Simulation summary

the TiPtGe<sub>2</sub> (0 1 0) surface (space group Pmc2<sub>1</sub>, No. 26) (12.9 Å film) was studied in DFT-r2SCAN, where its N(E) within ~0.2 eV of E<sub>F</sub> equals 0.569 states/eV per atom.

Within DFT-HSE06, K2PdCd2Cl8 (space group C2/m) is found to have a computed band gap of 3.41 eV.

Within DFT-r2SCAN, Ti<sub>3</sub>FeIr<sub>2</sub> (space group P4/mmm, No. 123) is found to have an average volume per atom of 14.2 A^3/atom.

Within GLLB-SC, ScSbSe<sub>3</sub> (space group P2<sub>1</sub>/m, No. 11) is found to have an electron band mass of 0.68 m_0.

Within DFT-HSE06, the (311) surface of L12 CrPt3 (space group Pm-3m) (7.0 Å film) (remark: doubtful: it includes the strain energy of another functional's geometry) is found to have a surface energy σ of 2.06 J m⁻².

Within DFT-PBEsol, Mg<sub>2</sub>PbS<sub>3</sub> (space group P-3m1, No. 164) is found to have a static relative permittivity of 28.3.

Within DFT-PBEsol, a Co substitutional on Fe (Co<sub>Fe</sub>) (8-fold site) in Fe<sub>5</sub>Al<sub>6</sub> (space group C2/m, No. 12) (1 in 15) is found to have a substitution energy E<sub>sub</sub> of -0.62 eV.

Within DFT-r2SCAN, the KAs<sub>2</sub> (0 1 0) surface (space group C2/m, No. 12) (10.9 Å film) is found to have a CBM depth below vacuum of 3.15 eV.

CeGaO3 (space group R-3c, #167) was studied in DFT-HSE06, where its largest local magnetic moment (spin contribution) equals 0.978 μ_B.

Within r²SCAN-L, HfZrSn (space group P4/nmm, No. 129) is found to have a N(E) within ~0.4 eV of E<sub>F</sub> of 0.800 states/eV per atom.

Ti<sub>2</sub>VPd<sub>9</sub> (space group P4/mmm, No. 123) was studied in DFT-PBEsol, where its N(E) within ~0.4 eV of E<sub>F</sub> equals 0.654 states/eV per atom, its spin polarisation in the vicinity of the Fermi level equals 54.08 % and its largest local magnetic moment (spin contribution) equals 1.478 μ_B.

the mu-Nb<sub>6</sub>Ni<sub>7</sub> (10-11) surface (8.2 Å film) was studied in HISS, where its N(E) within ~0.2 eV of E<sub>F</sub> equals 0.737 states/eV per atom.

Within DFT-r2SCAN, Sn5Ge4Si (space group Cm) is found to have a unit-cell edge length a of 14.24 Å, a b lattice parameter of 4.318 Å, a length of lattice vector c of 10.56 Å and a lattice parameter β (conventional cell) of 119.1 °.

A F substitutional on O (F<sub>O</sub>) in Sr<sub>5</sub>Bi<sub>2</sub>O<sub>2</sub> (space group P4/mmm, No. 123) (1 in 8) was studied in r²SCAN+D3(BJ), where its computed energy gap between occupied and unoccupied states equals 0.000 eV.

Ge substituting for V in scheelite-type YVO4 (space group I41/a) (12.5% Ge) was studied in DFT-PBEsol, where its M<sub>tot</sub> per cell equals 0.909 μ_B and its largest local magnetic moment (spin contribution) equals 0.093 μ_B.

Within DFT-PBEsol, Pt3Cu2 (space group R-3m) is found to have a computed band gap of 0.00 eV.